Simulation summary

formula	symmetry	case	expt.	method	remark	calculated band gap E_g [eV]
MgZrNi2	Immm	-	-	HISS	-	0.0
Mn2AlGe	I4mm	uniaxial strain ∥ [110]: +2%, transverse dimensions constant	-	DFT (r2SCAN)	-	0.0
ZrTiSi	Ima2	-	-	PBEsol+DMFT	-	0.0
Sc2Ag3	I4/mmm	pressurized to 7.5 GPa	-	hybrid DFT (HSE06)	-	0.0
K2AcYSe4	P2/m	-	-	AM05+SOC	-	2.0
MgSnP2O8	C2/m	-0.5% biaxial strain in the (100) plane	-	DFT (r2SCAN)	-	3.8
ordered Hf0.5Zr0.5O2	I-4m2	-	-	hybrid DFT (HSE06)	-	5.7
CsRbKBi	F-43m	lattice parameters set to CsRbKSb values	-	r2SCANh	-	1.4
Rh2B	Pnnm	-	-	hybrid DFT (HSE06)	-	0.0
zinc-blende ZnO	-	-	band gap 3.27 eV (zinc blende)	r2SCAN+D3(BJ)	-	1.1
In2BiSbS6	Pmn2_1	+1.5% equibiaxial strain in (100)	-	mBJ	-	2.3
CsCl-type VRu	-	uniaxial strain ε = +4.5% along [111]	unstrained VRu (CsCl type, Pm-3m): band gap 0 eV (a metal, no gap)	GW (G₀W₀@PBEsol)	-	0.0
Si2SO3	C2	-	-	HSE12s	-	6.3
Y6WO12	R-3	-1.5% equibiaxial strain in (11-20)	-	DFT-PBEsol	-	3.0
Ag2SnF6	P-31m	-	-	DD-r2SCANH	-	5.5
Zr4N	Cmmm	-	-	DFT (r2SCAN)	-	0.0
LiKAl2S4	I-4	-	-	hybrid DFT (HSE06)	-	4.6
Zr3S5Te	P3m1	uniaxial strain ε = +3% along [11-20]	-	LDA+SOC	-	0.0
Sr4BaZn	P4/mmm	-	-	DFT-PBEsol	-	0.0
Cs2SrMnI4Br2	I4/mmm	-	-	r2SCAN+rVV10	-	3.0
CaHOBr	P6_3mc	-	-	hybrid DFT (HSE06)	-	5.7
ScSeCl	Pmmn	-	-	DD-RSH-CAM	-	2.9
Y2Fe4SnSi3	Amm2	-	-	DFT-PBEsol	doubtful: it relaxed to a cell whose proportions differ from the given one's by over 8%	0.0
BaTiF6	R-3m	+1.2% uniaxial strain along [11-20]	-	GW (G₀W₀@r2SCAN)	-	8.5